Simulation summary

| Crystal | Symmetry | Case | Functional | Result |
|---|---|---|---|---|
| molybdenum monoarsenide (MoAs) | P6₃/mmc | - | HSE | elastic Debye temperature 513.3 K |
| hcp platinum | - | - | r²SCAN | mean Fermi velocity 4.207 10⁵ m/s; energy relative to the fcc structure 57.65 meV/atom |
| FeNi₅Au₂N₂ | I4/mmm | - | v2-sregTM | density of states within about 0.2 eV of the Fermi level 0.768 states/eV per atom; spin polarisation near the Fermi level -40.90 %; largest spin moment on one atom 2.819 μB |
| TaNbVWTe₈ | Cm | +4.5% biaxial strain in the (100) plane | optB88-vdW | density of states within about 0.4 eV of the Fermi level 0.632 states/eV per atom; spin polarisation near the Fermi level -9.72 %; largest spin moment on one atom 1.268 μB |